DFT results

Task: estimate the GW (G0W0 from HSE06) result for rhombohedral Al<sub>3</sub>NO<sub>7</sub> in R3m.
Answer: calculated smallest direct gap 6.578 eV

Task: estimate the B3PW91 result for monoclinic Ba<sub>2</sub>SbAsO<sub>6</sub> in Cm.
Answer: calculated smallest direct gap 2.158 eV and median optical excitation energy 8.588 eV

Task: estimate the DFT-HSE06 result for monoclinic W<sub>2</sub>AlInO<sub>8</sub> in Cm.
Answer: calculated smallest direct gap 2.203 eV

Q: What does DD-r2SCANH give for Cd3ZnTe4 in P-43m?
A: The calculated smallest direct gap is 1.877 eV.

Task: estimate the HSEsol result for cubic Ca<sub>3</sub>GeO<sub>5</sub> in P-43m (under biaxial strain of -1.5% in the (001) plane).
Answer: calculated smallest direct gap 4.058 eV

Q: What does evGW@r2SCAN give for triclinic C<sub>18</sub>H<sub>18</sub>Br<sub>2</sub>N<sub>2</sub>O<sub>2</sub> in P-1 (at 2 GPa)?
A: The calculated smallest direct gap is 5.976 eV.

Q: What does DFT-HSE06 give for monoclinic Y<sub>2</sub>In<sub>4</sub>O<sub>9</sub> in Cm (under biaxial strain of -1% in the (001) plane)?
A: The calculated smallest direct gap is 3.225 eV.

Q: What does LAK give for hexagonal CsRbLa<sub>2</sub>O<sub>4</sub> in P-6m2?
A: The calculated smallest direct gap is 3.571 eV.

Task: estimate the DFT-PBEsol result for rhombohedral Mg<sub>4</sub>SnSe<sub>5</sub> in R-3m (strained +3.38% in shear between [0001] and [11-20]).
Answer: calculated smallest direct gap 1.282 eV

Q: What does r2SCAN+D3(BJ) give for C3H3N7S3 in P-1?
A: The calculated smallest direct gap is 1.011 eV.

Q: What does r2SCAN+D4 give for monoclinic C<sub>11</sub>H<sub>7</sub>N in P2<sub>1</sub> (under biaxial strain of +0.75% in the (001) plane)?
A: The calculated smallest direct gap is 2.854 eV.

Q: What does r2SCAN0 give for monoclinic SiH<sub>4</sub> in C2/c (at 8 GPa)?
A: The calculated smallest direct gap is 7.240 eV and the median optical excitation energy is 10.46 eV.